Relaxed structures from a DFT study of N on O's site near the interface of amorphous HfO2 on amorphous InGaZn4O7

They can include metastable forms and reference structures, such as a clean host or a free molecule. Learned potentials proposed many of the starting structures, and made any amorphous part.

A periodic cell (Ga11Hf40In11NO156Zn44, charge +1), relaxed in r2SCAN:
263
Lattice="11 0 0 0 11 0 0 0 26.5684" pbc="T T T"
O 4.361 8.594 0.166
O 10.95 7.105 0.561
O 2.93 6.459 0.666
In 1.487 2.503 0.834
O 6.741 8.939 0.932
O 9.714 9.476 0.888
Zn 0.156 10.769 1.018
Zn 7.323 7.085 1.09
O 6.142 5.543 1.319
Zn 5.898 1.76 1.41
O 1.261 4.46 1.494
Zn 2.814 8.343 1.456
O 5.152 10.954 1.53
O 1.823 9.938 1.575
In 7.97 10.477 1.57
O 10.871 1.556 1.987
Zn 4.406 6.035 1.988
Zn 3.315 0.031 2.175
Zn 10.224 7.934 2.196
O 7.806 1.403 2.308
O 2.638 1.844 2.466
Zn 5.481 9.123 2.515
O 5.421 3.194 2.587
O 8.891 4.11 2.585
Ga 9.307 2.351 2.692
Zn 6.915 4.348 2.663
O 8.453 7.223 2.739
O 4.164 7.795 2.928
Zn 1.487 5.172 3.228
O 3.461 5.386 3.615
O 7.038 9.912 3.584
Zn 0.997 1.819 3.687
In 3.756 3.185 3.735
O 0.129 6.521 3.711
In 9.085 5.652 4.035
O 10.217 9.147 3.971
O 4.01 10.54 4.026
Zn 8.169 8.563 4.316
Zn 5.813 0.21 4.4
O 9.975 1.891 4.439
O 1.744 3.479 4.455
O 7.13 4.86 4.596
Zn 10.083 10.964 4.58
Ga 3.563 7.003 4.668
O 2.118 8.332 4.72
Ga 0.313 7.935 4.93
O 5.067 2.027 5.031
O 1.315 0.327 5.108
Ga 2.742 10.016 5.181
Zn 6.39 3.345 5.447
O 8.345 7.144 5.614
O 5.051 7.408 5.724
O 10.089 4.872 5.785
Zn 1.11 4.653 5.91
Zn 6.499 6.136 6.01
Zn 9.592 2.982 6.06
O 8.99 10.654 6.145
O 2.454 6.046 6.205
O 6.089 10.851 6.422
Ga 1.325 1.405 6.622
Zn 4.771 1.302 6.794
O 7.794 2.48 6.774
O 5.371 4.497 6.828
Zn 5.393 9.01 6.759
O 0.464 2.966 6.935
N 0.327 8.114 6.871
O 3.361 9.595 6.917
Ga 7.699 0.58 7.048
In 9.408 6.292 7.233
Zn 10.365 9.883 7.161
O 2.965 1.268 7.455
Zn 3.747 5.287 7.453
Zn 2.132 7.736 7.628
O 0.527 0.24 7.84
O 7.557 5.591 7.964
O 10.21 8.127 8.025
In 6.613 3.712 8.402
O 6.392 8.405 8.391
O 5.33 2.07 8.497
Ga 2.74 10.585 8.49
Zn 0.655 3.831 8.733
O 10.592 5.427 8.722
O 7.923 0.288 8.834
O 3.581 6.882 8.797
O 2.596 4.194 8.872
O 1.89 9.076 9.148
Zn 3.387 2.456 9.196
Ga 0.359 0.963 9.54
Zn 4.525 8.441 9.476
In 6.694 6.545 9.619
O 4.294 10.369 9.639
O 10.629 2.575 9.829
O 2.152 0.895 9.946
In 7.369 9.534 9.944
Zn 5.568 0.902 9.989
O 5.351 4.956 10.018
In 0.166 8.967 10.28
Zn 8.315 1.464 10.398
O 7.393 3.206 10.401
In 3.29 5.536 10.442
Ga 10.283 5.905 10.439
O 10.271 10.807 10.379
O 8.432 6.16 10.828
O 5.948 8.057 10.885
O 4.226 2.176 11.004
O 0.56 7.091 11.004
O 6.864 0.161 11.199
O 8.882 8.854 11.262
Zn 5.631 3.51 11.399
Zn 8.421 4.331 11.647
In 3.29 10.931 11.569
O 10.421 4.566 11.716
Zn 10.771 2.648 11.806
O 2.306 4.563 12.049
O 1.564 9.764 11.983
O 3.704 6.884 12.1
Zn 2.071 7.931 12.211
Zn 9.426 10.585 12.154
O 9.101 1.579 12.266
Zn 2.794 2.64 12.382
Zn 8.318 7.431 12.493
O 4.702 9.755 12.634
Ga 5.132 7.953 12.662
O 1.038 1.816 12.952
Zn 6.329 10.842 13.045
Zn 0.569 5.42 13.074
O 5.142 4.057 13.194
O 3.732 0.984 13.4
O 6.583 7.039 13.39
O 8.187 4.107 13.548
Zn 3.458 5.12 13.622
Zn 0.992 10.855 13.715
O 6.55 1.664 13.825
Ga 8.295 2.273 13.85
O 9.527 6.671 13.843
O 1.376 7.079 13.777
O 10.161 9.93 13.807
Zn 6.499 5.113 13.977
Zn 10.737 8.102 14.346
O 7.167 9.585 14.27
O 2.943 3.211 14.387
O 10.919 4.257 14.615
Zn 4.048 10.279 14.62
Hf 4.801 2.267 14.694
O 4.521 8.162 14.686
O 2.18 9.697 14.865
Hf 1.133 2.686 14.979
O 9.335 1.514 15.164
Hf 9.274 5.263 15.33
O 3.091 5.739 15.449
Hf 2.571 7.692 15.436
Hf 8.747 10.321 15.361
Hf 6.515 7.842 15.534
O 0.999 0.835 15.57
O 7.261 5.893 15.61
O 4.746 0.677 15.989
O 5.083 3.762 16.055
O 8.468 8.343 16.109
O 8.198 3.754 16.208
O 0.644 7.894 16.15
O 7.533 0.456 16.528
O 10.278 9.971 16.572
O 1.813 3.301 16.801
Hf 1.322 10.27 16.871
O 5.38 6.574 17.011
O 5.862 9.107 16.992
Hf 3.364 4.628 17.148
O 9.806 6.016 17.112
Hf 8.726 2.066 17.213
O 2.906 8.772 17.176
Hf 6.594 4.708 17.377
Hf 10.101 8.018 17.47
Hf 5.838 0.071 17.66
O 1.938 0.701 18.073
O 10.23 3.501 18.065
Hf 4.471 7.916 18.194
O 10.144 1.007 18.272
O 7.234 2.851 18.316
O 2.966 6.237 18.322
Hf 0.888 2.3 18.516
O 4.879 4.272 18.508
O 0.338 9.374 18.632
O 7.673 5.798 18.729
O 8.744 8.655 18.912
O 7.475 0.274 18.998
O 4.724 9.876 18.959
O 5.077 1.486 19.198
O 2.302 3.805 19.202
Hf 9.549 5.102 19.186
O 0.254 6.82 19.303
Hf 9.339 10.597 19.567
O 5.621 7.413 19.837
Hf 4.172 3.226 20.093
Hf 1.815 5.663 20.098
Hf 7.186 1.977 20.309
Hf 7.647 7.692 20.307
O 8.627 3.626 20.379
Hf 1.052 8.768 20.381
O 0.604 1.988 20.512
O 2.721 7.555 20.638
O 2.374 10.306 20.555
Hf 4.336 10.962 20.551
O 10.924 4.66 20.742
O 8.962 1.112 20.839
O 8.953 6.389 20.939
O 10.853 10.331 21.048
O 5.882 3.401 21.11
O 3.311 1.662 21.169
O 3.549 4.981 21.2
O 8.33 9.504 21.282
O 6.142 0.507 21.427
Hf 9.986 2.731 21.574
Hf 4.67 7.361 21.677
Hf 1.562 0.712 21.834
O 4.681 9.432 21.889
O 10.932 7.961 22.059
O 6.685 7.98 22.171
O 1.382 5.914 22.321
Hf 10.189 5.883 22.477
O 5.733 5.868 22.644
O 7.843 2.518 22.675
Hf 6.556 10.033 22.727
Hf 9.865 9.849 22.849
O 10.821 1.133 22.95
O 1.706 3.224 22.944
Hf 6.526 4.05 22.976
O 1.6 9.701 22.988
O 10.279 3.924 23.212
Hf 2.927 4.65 23.15
O 8.257 5.469 23.447
O 3.552 7.265 23.368
Hf 1.522 7.687 23.457
O 4.606 3.462 23.627
O 8.259 10.866 23.56
O 2.374 0.968 23.763
O 8.82 8.246 23.783
Hf 7.086 7.06 24.096
O 5.703 0.571 24.228
Hf 0.514 2.457 24.488
O 10.945 6.704 24.485
O 6.017 8.866 24.518
Hf 7.741 1.489 24.656
O 10.758 9.662 24.743
Hf 4.052 1.86 24.845
Zn 9.115 4.126 24.909
O 2.441 5.662 24.867
O 7.159 3.558 24.979
Hf 1.824 10.416 24.973
O 9.524 2.074 25.12
O 5.578 6.098 25.26
O 2.134 8.405 25.277
Hf 3.89 7.147 25.481
O 2.381 2.905 25.565
Hf 9.838 8.078 25.644
O 10.966 4.088 25.746
O 3.638 0.005 25.773
O 8.175 6.983 25.908
O 0.817 0.864 26.037
Hf 5.526 10.157 26.074
O 7.254 0.366 26.319
Zn 5.874 4.384 26.266
O 5.084 2.584 26.381
Hf 1.076 5.623 26.413

A periodic cell (Ga11Hf40In11NO156Zn44, charge +1), relaxed in r2SCAN:
263
Lattice="11 0 0 0 11 0 0 0 26.5684" pbc="T T T"
O 4.43 8.634 0.084
O 2.981 6.492 0.639
O 10.973 7.126 0.557
In 1.472 2.541 0.85
O 6.816 8.994 0.875
O 9.746 9.504 0.888
Zn 0.167 10.809 1.043
Zn 7.361 7.128 1.104
O 6.204 5.558 1.304
Zn 5.915 1.826 1.427
Zn 2.88 8.4 1.355
O 1.898 10.002 1.409
O 5.189 0.009 1.496
O 1.331 4.506 1.482
In 8.024 10.541 1.562
Zn 4.431 5.99 1.916
O 10.863 1.595 2.018
Zn 3.343 0.089 2.138
Zn 10.208 7.936 2.197
O 7.793 1.471 2.292
Zn 5.586 9.207 2.445
O 2.625 1.881 2.493
O 5.382 3.284 2.573
O 8.891 4.135 2.682
Zn 6.926 4.385 2.699
Ga 9.301 2.37 2.769
O 8.441 7.269 2.779
O 4.314 7.84 2.754
Zn 1.494 5.214 3.23
O 3.472 5.487 3.63
O 7.084 9.981 3.559
Zn 0.985 1.865 3.726
O 0.124 6.514 3.655
In 3.73 3.243 3.753
O 10.3 9.157 3.927
O 4.007 10.564 3.98
In 9.058 5.72 4.112
Zn 5.799 0.237 4.373
Ga 3.768 7.188 4.432
Zn 8.235 8.689 4.414
O 9.961 1.866 4.5
O 1.721 3.563 4.458
O 7.075 4.909 4.622
O 2.248 8.338 4.556
Zn 10.161 10.925 4.714
Ga 0.45 7.927 4.82
O 5.02 2.073 5.026
O 1.287 0.312 5.087
Ga 2.749 10.042 5.156
Zn 6.357 3.375 5.469
O 8.282 7.212 5.668
O 5.075 7.419 5.679
Zn 0.957 4.647 5.942
O 9.986 4.916 5.853
Zn 9.526 3.028 6.095
Zn 6.529 6.159 6.107
O 8.917 10.427 6.12
O 6.019 10.858 6.362
O 2.185 6.023 6.505
Ga 1.179 1.33 6.659
O 7.738 2.43 6.729
N 0.095 7.91 6.659
Zn 4.663 1.288 6.758
Zn 5.347 9.013 6.759
Ga 7.684 0.51 6.944
O 0.405 2.95 6.942
O 5.334 4.547 6.865
O 3.339 9.586 6.868
In 9.477 6.544 7.338
Zn 10.2 9.537 7.349
O 2.849 1.182 7.425
Zn 3.677 5.252 7.504
O 0.172 0.227 7.747
Zn 1.804 7.507 7.711
O 7.616 5.543 7.95
O 6.312 8.332 8.345
In 6.575 3.662 8.409
O 5.237 2.029 8.483
Ga 2.666 10.448 8.451
Zn 0.64 3.86 8.73
O 7.691 0.283 8.756
O 10.68 5.536 8.761
O 3.417 6.904 8.849
O 9.364 8.413 8.794
O 2.598 4.127 8.914
O 1.521 9.007 8.903
Zn 3.314 2.337 9.199
Ga 0.239 0.909 9.467
Zn 4.601 8.348 9.453
Zn 5.732 0.565 9.629
In 6.74 6.472 9.607
O 4.202 10.251 9.586
O 2.042 0.727 9.838
O 10.674 2.58 9.827
In 7.673 9.357 9.816
O 5.331 4.91 9.994
In 10.905 8.933 10.34
Zn 8.258 1.366 10.433
O 7.357 3.135 10.399
O 10.096 10.874 10.408
In 3.275 5.496 10.465
Ga 10.271 5.897 10.488
O 8.419 6.116 10.885
O 6.032 8 10.855
O 4.075 2.093 11.023
O 0.528 7.101 11.074
O 6.89 10.998 11.101
Zn 5.565 3.363 11.349
O 8.916 8.872 11.523
In 3.324 10.97 11.524
Zn 8.398 4.265 11.653
O 10.401 4.54 11.744
Zn 10.76 2.622 11.788
O 1.566 9.786 11.921
O 2.274 4.582 12.085
O 3.701 6.892 12.078
Zn 2.055 7.949 12.172
O 9.067 1.606 12.299
Zn 9.391 10.636 12.263
Zn 2.748 2.654 12.395
Zn 8.291 7.38 12.561
Ga 5.156 7.943 12.583
O 4.704 9.735 12.585
O 1.018 1.812 12.969
Zn 6.368 10.784 12.952
O 5.133 4.014 13.147
Zn 0.554 5.446 13.081
O 3.714 0.942 13.443
O 6.538 7.015 13.418
O 8.167 4.105 13.572
Zn 3.474 5.111 13.614
Zn 1.044 10.863 13.69
O 6.538 1.616 13.789
O 1.388 7.113 13.779
Ga 8.267 2.276 13.883
O 9.554 6.658 13.875
O 10.206 9.972 13.878
Zn 6.465 5.076 13.991
Zn 10.743 8.121 14.331
O 7.164 9.584 14.277
O 2.948 3.202 14.392
O 10.93 4.264 14.635
Zn 4.074 10.262 14.597
Hf 4.803 2.236 14.677
O 4.516 8.203 14.711
O 2.184 9.718 14.867
Hf 1.132 2.688 14.984
O 9.33 1.529 15.187
Hf 9.279 5.254 15.341
O 3.109 5.752 15.429
Hf 2.58 7.709 15.419
Hf 8.74 10.323 15.373
Hf 6.508 7.843 15.526
O 0.99 0.846 15.591
O 7.266 5.893 15.612
O 4.752 0.686 16.013
O 5.114 3.772 16.025
O 8.471 8.343 16.109
O 8.201 3.754 16.232
O 0.647 7.95 16.155
O 7.522 0.475 16.52
O 10.246 10.002 16.627
O 1.837 3.307 16.805
Hf 1.313 10.27 16.862
O 5.381 6.573 17.011
O 5.872 9.107 17.001
Hf 3.392 4.63 17.112
O 9.82 6.021 17.12
Hf 8.73 2.059 17.229
O 2.904 8.779 17.182
Hf 6.609 4.721 17.376
Hf 10.1 8.028 17.464
Hf 5.843 0.073 17.655
O 1.952 0.691 18.077
O 10.257 3.51 18.068
Hf 4.47 7.927 18.187
O 10.17 1.029 18.29
O 7.252 2.88 18.336
O 2.972 6.226 18.298
Hf 0.917 2.302 18.512
O 4.893 4.269 18.491
O 0.335 9.387 18.646
O 7.695 5.828 18.747
O 8.752 8.668 18.911
O 7.517 0.308 18.98
O 4.739 9.88 18.968
O 5.094 1.491 19.199
O 2.325 3.797 19.215
Hf 9.581 5.107 19.182
O 0.285 6.833 19.31
Hf 9.371 10.602 19.564
O 5.639 7.409 19.819
Hf 4.194 3.228 20.08
Hf 1.855 5.675 20.069
Hf 7.22 1.993 20.303
Hf 7.668 7.663 20.27
O 8.657 3.642 20.383
Hf 1.082 8.773 20.369
O 0.642 1.994 20.518
O 2.77 7.573 20.592
O 2.406 10.309 20.575
Hf 4.367 10.971 20.557
O 10.96 4.668 20.736
O 8.995 1.126 20.838
O 8.995 6.397 20.94
O 5.906 3.413 21.103
O 10.89 10.345 21.052
O 3.345 1.669 21.189
O 3.588 5.007 21.181
O 8.36 9.518 21.281
O 6.181 0.518 21.417
Hf 10.025 2.742 21.566
Hf 4.702 7.375 21.654
Hf 1.594 0.719 21.845
O 4.734 9.437 21.881
O 6.731 7.967 22.138
O 10.973 7.989 22.061
O 1.42 5.949 22.306
Hf 10.242 5.898 22.46
O 5.759 5.882 22.64
O 7.877 2.538 22.668
Hf 6.638 10.02 22.673
Hf 9.915 9.867 22.851
O 10.85 1.158 22.952
O 1.751 3.26 22.953
Hf 6.548 4.066 22.956
O 1.633 9.737 23.026
Hf 2.97 4.69 23.129
O 10.326 3.944 23.204
O 8.296 5.474 23.449
O 3.58 7.295 23.351
Hf 1.55 7.718 23.466
O 4.637 3.49 23.625
O 8.304 10.884 23.551
O 2.371 1.006 23.796
O 8.862 8.26 23.774
Hf 7.134 7.082 24.087
O 5.745 0.624 24.233
Hf 0.562 2.479 24.486
O 10.979 6.724 24.484
O 6.095 8.905 24.474
Hf 7.77 1.503 24.632
Hf 4.072 1.897 24.846
O 2.476 5.684 24.849
O 10.786 9.686 24.755
Zn 9.151 4.141 24.884
O 7.19 3.574 24.966
Hf 1.853 10.441 25.026
O 9.554 2.127 25.106
O 5.623 6.121 25.247
O 2.158 8.415 25.29
Hf 3.936 7.167 25.445
O 2.418 2.926 25.595
Hf 9.868 8.1 25.649
O 0.004 4.113 25.749
O 3.687 0.044 25.758
O 8.203 7.005 25.908
O 0.821 0.907 26.048
Hf 5.592 10.205 26.023
O 7.318 0.401 26.3
Zn 5.937 4.418 26.253
O 5.132 2.632 26.381
Hf 1.111 5.655 26.398

A periodic cell (Ga11Hf40In11NO156Zn44, charge +2, net moment 1 μB), relaxed in r2SCAN:
263
Lattice="11 0 0 0 11 0 0 0 26.5684" pbc="T T T"
O 4.386 8.606 0.15
O 10.967 7.088 0.537
O 2.95 6.473 0.646
In 1.489 2.467 0.842
O 6.798 8.955 0.87
O 9.741 9.463 0.875
Zn 0.197 10.739 1.044
Zn 7.331 7.082 1.053
O 6.179 5.528 1.288
Zn 5.904 1.762 1.384
Zn 2.825 8.345 1.382
O 1.323 4.438 1.473
In 8.015 10.503 1.527
O 5.146 10.951 1.538
O 1.82 9.893 1.701
Zn 4.419 5.976 1.897
O 10.869 1.538 2
Zn 3.326 0.002 2.22
Zn 10.208 7.896 2.151
O 7.792 1.407 2.305
Zn 5.551 9.134 2.422
O 2.619 1.804 2.498
O 5.402 3.211 2.549
Zn 6.923 4.338 2.645
Ga 9.306 2.323 2.717
O 8.891 4.086 2.656
O 8.454 7.193 2.727
O 4.287 7.779 2.85
Zn 1.496 5.135 3.215
O 3.482 5.389 3.574
O 7.079 9.918 3.552
Zn 0.974 1.797 3.716
In 3.745 3.168 3.707
O 0.138 6.475 3.658
O 10.236 9.115 3.959
In 9.048 5.654 4.086
O 4.02 10.517 4.082
Zn 5.836 0.204 4.346
Zn 8.167 8.527 4.256
O 9.958 1.836 4.456
O 1.725 3.474 4.452
Ga 3.713 7.034 4.484
O 7.058 4.909 4.576
Zn 10.114 10.894 4.676
Ga 0.429 7.912 4.78
O 2.244 8.267 4.758
O 5.083 2.01 4.973
O 1.26 0.223 5.134
Ga 2.751 10.002 5.22
Zn 6.405 3.336 5.377
O 8.215 7.184 5.633
O 10.003 4.891 5.847
Zn 0.953 4.586 5.89
O 4.907 7.38 5.87
Zn 9.528 2.975 6.042
Zn 6.455 6.122 6.07
O 2.407 5.843 6.227
O 6.102 10.845 6.376
O 9.166 10.769 6.35
Ga 1.187 1.233 6.683
Zn 4.779 1.349 6.745
O 7.737 2.485 6.746
N 10.948 7.922 6.658
O 5.356 4.4 6.788
Zn 5.489 9.021 6.787
Ga 7.689 0.6 7.04
O 0.337 2.8 6.952
O 3.294 9.547 7.007
Zn 3.596 4.769 7.249
O 2.927 1.296 7.338
In 9.337 6.494 7.32
Zn 2.797 7.488 7.276
Zn 10.021 9.6 7.545
O 0.891 7.975 7.597
O 7.493 5.606 7.935
O 0.702 10.883 7.981
In 6.603 3.684 8.397
O 6.338 8.405 8.428
Ga 2.779 10.727 8.418
O 5.276 2.038 8.491
Zn 0.571 3.786 8.691
O 10.472 5.368 8.687
O 7.749 0.336 8.834
O 2.551 4.124 8.812
O 9.329 8.422 8.899
O 3.467 7.133 9.056
Zn 3.415 2.452 9.275
Ga 0.346 0.852 9.598
In 6.677 6.514 9.638
Zn 4.663 8.506 9.62
O 4.196 10.368 9.603
O 10.652 2.499 9.835
Zn 5.683 0.775 9.9
O 2.153 0.914 9.911
O 5.32 4.905 9.948
In 7.619 9.427 9.901
Zn 8.342 1.457 10.402
O 7.39 3.192 10.383
In 3.281 5.524 10.367
Ga 10.212 5.822 10.409
O 10.123 10.849 10.444
In 10.735 8.852 10.528
O 8.387 6.135 10.883
O 0.506 7.004 10.946
O 4.258 2.072 11.028
O 6.072 8.038 10.955
O 6.942 0.062 11.189
Zn 5.625 3.464 11.374
O 1.645 9.57 11.374
O 8.855 8.9 11.616
In 3.262 10.954 11.573
Zn 8.368 4.301 11.706
O 10.38 4.542 11.74
Zn 10.79 2.657 11.824
O 2.335 4.519 11.938
Zn 2.107 7.843 11.988
O 3.76 6.819 12.132
O 9.073 1.68 12.305
Zn 9.266 10.715 12.29
Zn 2.815 2.657 12.398
Zn 8.226 7.36 12.589
O 4.684 9.764 12.563
Ga 5.129 7.966 12.687
O 1.035 1.849 13.019
Zn 6.331 10.81 13.015
O 5.146 4.035 13.147
Zn 0.365 5.593 13.098
O 3.688 0.981 13.434
Zn 3.467 5.183 13.493
O 6.513 7.01 13.491
O 8.149 4.145 13.612
O 1.359 7.224 13.647
O 6.538 1.642 13.82
O 10.191 10.038 13.847
Ga 8.263 2.313 13.906
O 9.574 6.676 13.855
Zn 0.859 0.097 13.962
Zn 6.423 5.067 14.108
Zn 10.721 8.195 14.326
O 7.166 9.597 14.3
O 2.98 3.28 14.382
Zn 4.022 10.322 14.637
Hf 4.812 2.286 14.683
O 10.923 4.343 14.654
O 4.503 8.298 14.693
O 2.082 9.824 14.841
Hf 1.187 2.848 15.046
O 9.303 1.514 15.189
O 3.101 5.843 15.329
Hf 2.515 7.778 15.336
Hf 9.263 5.31 15.397
Hf 8.739 10.32 15.412
Hf 6.506 7.87 15.563
O 7.273 5.931 15.683
O 0.977 1.037 15.75
O 4.742 0.725 16.011
O 5.173 3.844 15.967
O 0.621 7.769 16.093
O 8.481 8.348 16.129
O 8.22 3.77 16.23
O 10.351 9.953 16.538
O 7.542 0.451 16.573
O 1.889 3.468 16.842
O 5.282 6.564 16.985
O 5.864 9.111 17.029
Hf 1.359 10.368 16.956
Hf 3.446 4.799 17.052
O 2.881 8.837 17.109
Hf 8.752 2.076 17.227
O 9.78 6.025 17.189
Hf 6.61 4.705 17.406
Hf 10.165 8.028 17.488
Hf 5.824 0.096 17.68
O 2.007 0.779 18.149
O 10.232 3.51 18.078
Hf 4.42 7.952 18.179
O 10.16 0.994 18.273
O 7.237 2.859 18.317
O 2.946 6.283 18.315
Hf 0.911 2.368 18.534
O 4.86 4.268 18.459
O 0.409 9.393 18.615
O 7.635 5.83 18.762
O 8.781 8.674 18.913
O 4.662 9.915 18.94
O 7.449 0.277 19.028
O 5.081 1.511 19.208
Hf 9.525 5.126 19.212
O 2.256 3.818 19.314
O 0.259 6.867 19.31
Hf 9.319 10.622 19.578
O 5.598 7.452 19.804
Hf 4.152 3.249 20.072
Hf 1.8 5.686 20.114
Hf 7.164 1.989 20.32
Hf 7.634 7.707 20.274
O 8.608 3.646 20.382
Hf 1.052 8.785 20.396
O 0.573 2.01 20.511
O 2.719 7.587 20.632
O 2.362 10.334 20.561
Hf 4.32 10.985 20.555
O 8.945 1.132 20.844
O 10.9 4.694 20.752
O 8.946 6.42 20.932
O 10.836 10.345 21.042
O 5.864 3.426 21.1
O 3.302 1.691 21.165
O 3.578 5.048 21.188
O 8.307 9.522 21.279
O 6.123 0.529 21.44
Hf 9.963 2.748 21.581
Hf 4.663 7.356 21.652
Hf 1.548 0.742 21.82
O 4.68 9.437 21.866
O 6.68 7.974 22.145
O 10.924 7.972 22.061
O 1.385 5.932 22.309
Hf 10.179 5.902 22.476
O 7.834 2.525 22.664
O 5.722 5.877 22.652
Hf 6.549 10.029 22.702
Hf 9.852 9.854 22.84
O 10.815 1.15 22.948
O 1.713 3.253 22.95
Hf 6.518 4.061 22.963
O 1.604 9.707 22.967
Hf 2.943 4.676 23.131
O 10.278 3.937 23.218
O 8.249 5.471 23.422
O 3.55 7.285 23.352
Hf 1.519 7.701 23.451
O 4.604 3.471 23.625
O 8.248 10.862 23.563
O 2.362 0.988 23.75
O 8.819 8.24 23.768
Hf 7.085 7.061 24.073
O 5.692 0.574 24.231
Hf 0.511 2.474 24.482
O 10.951 6.7 24.471
O 6.004 8.867 24.499
Hf 7.741 1.5 24.638
O 10.761 9.653 24.721
Hf 4.039 1.87 24.835
Zn 9.11 4.138 24.908
O 2.46 5.67 24.856
Hf 1.818 10.427 24.942
O 7.161 3.564 24.963
O 9.523 2.076 25.114
O 5.583 6.106 25.255
O 2.14 8.422 25.275
Hf 3.909 7.167 25.446
O 2.366 2.901 25.575
Hf 9.847 8.065 25.623
O 10.953 4.094 25.75
O 3.626 0.008 25.765
O 8.191 6.959 25.883
Hf 5.53 10.179 26.039
O 0.819 0.84 26.051
Zn 5.88 4.378 26.24
O 7.237 0.406 26.319
O 5.073 2.589 26.37
Hf 1.094 5.602 26.397
